Calculated properties

Calculations on SiMe3Cl adsorbed on GaN(0001), with H on three in four of the top Ga atoms (molecular adsorption, coverage 0.95 nm⁻²) with ωB97M-V//r2SCAN+rVV10 (remark: not checked against measurements; the slab has an unscreened polarization field; at best metastable, as a reacted form is lower in r2SCAN+rVV10; a bond of the surface opens) yield an adsorption energy (negative if bound) of -1.16 eV.
With ωB97M-V//r2SCAN+rVV10, we obtain for SiH2I2 on Si0.5Ge0.5(100) with mixed Si–Ge dimers, OH on the Si end and H on the Ge end, on alternate sides of the row (molecular adsorption, coverage 0.82 nm⁻²) (remark: not checked against measurements; one random arrangement of the alloy; at best metastable, as a reacted form is lower in r2SCAN+rVV10) an adsorption energy (negative if bound) of -0.61 eV.
Calculations on aniline adsorbed on bare amorphous HfO2 (coverage 0.84 per nm², intact) with RPBE-D3//r2SCAN+rVV10 (remark: not checked against measurements; one small patch, and a learned potential made the glass) yield an adsorption energy (negative if bound) of -1.92 eV.
Calculations on AlCl3 adsorbed on Al-terminated Al3Ta(110) precovered with 5.7 I per nm² (1.4 nm² cell) with RPBE//rev-vdW-DF2 (remark: the same calculation in rev-vdW-DF2 missed its lab check on clean surfaces) yield an adsorption energy E_ads (negative = bound) of -0.15 eV.
With vdW-DF2, we obtain for MoF6 adsorbed on the bare (100) facet of Cu (molecular adsorption, coverage 0.99 nm⁻²) (remark: the same calculation in r2SCAN+rVV10 missed its lab check) an adsorption energy (negative if bound) of -1.60 eV.
With rev-vdW-DF2, we obtain for SiF4 adsorbed on the Si-terminated Mo3Si(110) surface pre-covered by 14.8 F nm⁻² (1.35 nm² surface supercell) (remark: this method missed its lab check on clean surfaces; the surface itself rearranges; the layer rearranges into a lower form than its reference; may include a further rebuilding of the surface) an adsorption energy E_ads (negative = bound) of -0.21 eV and a change in adsorbate binding energy from the clean surface (positive = weakened, negative = strengthened) of 0.00 eV.
With r2SCAN+rVV10//rev-vdW-DF2, we obtain for Al(CH3)2Cl* on Al-terminated NiAl(100) (remark: the same calculation in rev-vdW-DF2 missed its lab check) an adsorption energy E_ads (negative = bound) of -2.16 eV and an E_form using solid Al and CH4, HCl and H2 gases as references of -1.93 eV.
With rev-vdW-DF2, we obtain for Al(CH3CH(CH2)CH3)2F(ads) on Ni2Al3(10-11) (Al termination) (remark: this method missed its lab check) an adsorption energy E_ads (negative = bound) of -2.15 eV and an E_form using solid Al and CH4, HF and H2 gases as references of 1.64 eV.